DFT results

Crystal, Symmetry, System, Functional, Remark, Result
TiSSe, P3m1, "sheet, 4 layers", PBE+D3(BJ), doubtful, E_vac − EF 5.5 eV
Al2AsSb, R3m, "(11-20) surface, 10.5 Å film", SCAN, -, valence band maximum below the vacuum level 5.2 eV
rhombohedral ordered Sn₀.₂₅Ge₀.₇₅, "R3m, no. 160", "Hᵢ×, 28-atom host supercell", DFT (r2SCAN), -, density of states within about 0.4 eV of the Fermi energy 0.135 states/eV per atom
Cs3SnPb2I9, P-3m1, -, SevenNet-0 (machine-learned potential), -, frequency of the highest optical mode at Γ in the computed cell 113.2 cm^-1